Simulation summary

With r2SCAN, we obtain for MgCu2WN4 (I-42m) (+1.5% uniaxial strain along [100]) a calculated energy gap of 0.00 eV.

Calculations on Cd2Mg4S5Se (P3m1) (+4.5% shear strain between [11-20] and [0001]) with GLLB-SC yield a calculated energy gap of 2.65 eV.

With HSE06, we obtain for NbWMn4 (P-3m1) (+3% biaxial strain in the (0001) plane, other dimensions held) a calculated energy gap of 0.00 eV.

Calculations on Y4Ru4Ga (C2/m) (on the lattice of Y4Co4Ga) with PBEsol yield a calculated energy gap of 0.00 eV.

Calculations on RuRh2Al3 (P-3m1) with rev-vdW-DF2 yield a calculated energy gap of 0.00 eV.

With HSE06+D3(BJ), we obtain for V2Pt3S6Se4 (P3m1) (on the lattice of Nb2Pt3S6Se4) a calculated energy gap of 0.00 eV.

Calculations on Nb2SnSe6 (C2/m) with HSE06 yield a calculated energy gap of 0.00 eV.

Calculations on InBN2 (C2/m) with HSE06@PBE yield a calculated energy gap of 1.25 eV.